monoclinic zirconium oxide, Ba-on-Zr substitution (Ba_Zr), charge -2, atom: Zr with 7 O at 1.94 to 2.28 Å, 4.0 Å from the defect by r²SCAN ΔSCF (remark: such values missed their lab check, which had only other elements; HSE06 may give another structure) → Zr 3d BE shift vs. pristine crystal -0.55 eV, Zr 3d initial-state CLS vs. defect-free bulk -0.54 eV, final-state term of the Zr 3d CLS (referenced to the defect-free bulk) -0.01 eV
HfZrO4 [Pc], interstitial H, polar orthorhombic phase, Hf and Zr in alternate (001) planes, charge -1, atom: Zr with 1 H at 1.95 Å and 7 O at 2.07 to 2.29 Å, 1.9 Å from the defect by HSE06 ΔSCF on r²SCAN geometries (remark: such values missed their lab check, which had only other elements) → Zr 3d BE shift vs. pristine crystal -0.61 eV
layer of (100)-oriented o-Hf0.5Zr0.5O2 with an amorphous SiO2 underlayer, Zr atom (bonded to 6 O at 2.03 to 2.23 Å; 2.5 Å from the defect's centre; 1.0 Å into the orthorhombic Hf0.5Zr0.5O2 from the interface) at an O vacancy (charge 0; 0.3 Å into the orthorhombic Hf0.5Zr0.5O2 from the interface) in a stack by r²SCAN ΔSCF on HSE06 geometries (remark: atoms' shifts narrowly missed their lab check; one small model of the interface; the alloy is an ordered stand-in) → ΔEB(Zr 3d) relative to the same atom in the defect-free system -0.33 eV